hybrid DFT (HSE06) predicts that a Si vacancy with added H near the interface of SiO2 on the polar faces of 4H-SiC (3.2 Å into the 4H-SiC from interface 1, the Si face, (0001), of 4H-SiC against SiO2) (remark: one site in one model; a broken-symmetry spin state; this method missed its lab check) has an isotropic C-13 hyperfine coupling of the atom with the most spin at charge state 0 of 95.8 MHz.